Simulation summary

## monoclinic Ir3Te5Se (space group Cm, #8)
r2SCAN results
theoretical density: 10.18 g/cm^3
⟨dNN⟩: 2.605 Å
lattice parameter a: 19.81 Å
b-axis lattice constant: 3.987 Å
unit-cell edge length c: 5.343 Å
lattice parameter β (conventional cell): 91.39 degrees

## trigonal Te, Br_Te center, 1 in 27
r2SCAN+rVV10 results
theoretical energy separation between the highest filled and lowest empty states: 0.000 eV

## orthorhombic Th3Tl5 (space group Cmcm, #63), Au_Tl center (site 2 of 3), 1 in 20
r2SCAN results
lattice parameter a: 10.33 Å
b-axis lattice constant: 8.356 Å
unit-cell edge length c: 10.48 Å
average of the 10 shortest interatomic distances from the doping site: 3.252 Å
change in cell volume per atom: -0.815 %

## WCrSi4 (space group C2/m), (100) surface, 15.3 Å film
PBEsol results
remark: doubtful
average DOS within approximately ±0.2 eV of the Fermi level: 0.430 states/eV per atom

## monoclinic MgCdSn2Si4O12 (space group C2, #5)
PBEsol results
E_f: -2.37 eV atom⁻¹

## RhPt (space group R-3m), (11-20) surface, 9.5 Å film
PBE results
remark: doubtful: it includes the strain energy of another functional's geometry
surface formation energy: 2.05 J m⁻²

## cubic NiRu3Si8 (space group Pm-3m, #221)
PBE results
average DOS within approximately ±0.4 eV of the Fermi level: 0.492 states/eV per atom
energy relative to the composition-weighted average of NiSi2 and RuSi2 in their Fm-3m forms: -38.06 meV/atom

## Li2Ga2TaVS8 (space group C2/m)
PBEsol results
remark: doubtful: the cell and its end members may not have kept one structure
energy relative to the composition-weighted average of LiGaVS4 and LiGaTaS4 in their Imma forms: -18.59 meV/atom

## shandite Co3InSnS2, P_Sn center, 1 in 4
PET-OMat-S (machine-learned potential) results
substitutional energy: 0.91 eV

## monoclinic ZrSnSi2O8 (space group Cm, #8)
rigid-ion Morse (force field) results
V/N: 24.2 Å³/atom

## chalcopyrite LiGaSe2(110) surface, 6.2 Å film
r2SCAN results
electron affinity: 3.33 eV

## Mg2Pb (space group Fm-3m), (111) surface, 12.0 Å film
PBE results
theoretical Eg: 0.00 eV